First-principles data

NaLiTa₂O₆ in R3; DFT (LDA) (remark: doubtful); harmonic mean of the directional hole effective masses: 2.101 m₀
AuCuSnBi in P3m1, neutral gold vacancy defect (VAu), 36-atom cell, from the pure elements; SevenNet-l3i5 (machine-learned potential); E_form: 0.67 eV
Ge₅SnSiC₅ in Pm; PET-OMat-S (machine-learned potential); G_Hill: 71.73 GPa; Young's modulus E in the Hill approximation: 178.9 GPa; maximum phonon frequency at Γ (simulation cell): 812.2 cm^-1; Voigt-Reuss-Hill Poisson ratio ν_VRH: 0.247; aggregate compressional wave velocity VP: 6.234 km/s; aggregate shear-wave velocity VS: 3.614 km/s
ZrTi2N3 in C2/m, Hf substituting for Ti, 1 in 10; PET-OMAD-S (machine-learned potential); substitution energy: -0.03 eV